With HSE06, we obtain for a N vacancy complexed with Mg on the B site (VN–MgB) in h-boron nitride in P6$_3$/mmc (at the measured lattice, charge -1, spin 1/2, about Cs symmetry, nucleus: B with 3 N at 1.43 Å, 2.42 Å from the atom with the most spin) (remark: in a test radical the isotropic part was over 25% off the all-electron value) a ¹¹B isotropic HFCC of 3.75 MHz and an axial part b of the boron-11 hyperfine tensor (where A∥ = a + 2b) of 3.08 MHz.